* H interstitial close to the Ge(001)/GeO₂ interface, 1.7 Å into the amorphous GeO2 from interface 1, bonded to 1 O at charge +1, bonded to 1 H at charge -1: TASK (remark: one site in one model; one charge is only metastable; its rebonding leaves an atom further out short of a bond; the defect moves or rebonds away from this site; its depth differs with its charge; the same calculation in HSE06 missed its lab check) Fermi energy relative to the Ge VBM at which charge states +1 and -1 are equally stable -0.08 eV
* a Ge dangling bond (backed by three Ge) with N in place of the Ge near the interface of Al2O3 on Ge(001), 0.5 Å into the Ge from interface 2, the lower (001) face of Ge against Al2O3: TASK (remark: one site in one model; one charge is only metastable; the same calculation in HSE06 missed its lab check) Fermi energy relative to the Ge VBM at which charge states -1 and -2 are equally stable 0.74 eV